DFT results

| Crystal | Symmetry | System | Functional | Calculated smallest direct gap [eV] | experiment |
|---|---|---|---|---|---|
| orthorhombic calcium metagermanate perovskite(100) slab | - | t_film = 10.6 Å | r2SCAN+rVV10 | 2.403 | - |
| Cu1 Fr1 O2(100) slab | Cmcm | t_film = 11.0 Å | DFT (PBEsol) | 1.075 | - |
| arsenic triselenide (As₂Se₃) | C2/m | 2D sheet, 2-layer stack | HSE06@PBE | 1.263 | bulk As2Se3 (phase not stated): smallest direct gap 2.0 eV (single crystal, 300 K, optical absorption) |
| AlSiP3 | Pnma | (001) surface, 6.1 Å film | HSE03 | 1.909 | - |